| compound | symmetry | system | theory | δ(Sn) relative to CaSnO3 or SnO2 [mm/s] | electric quadrupole splitting at the tin nucleus [mm/s] | principal EFG component V_zz at the Sn site [×10²¹ V/m²] | asymmetry parameter η of the Sn EFG tensor |
|---|---|---|---|---|---|---|---|
| Ca2SnSe4 | Pnma | 119Sn Mössbauer spectrum | r2SCAN+rVV10 | 1.49 | 0.23 | -2.75 | 0.32 |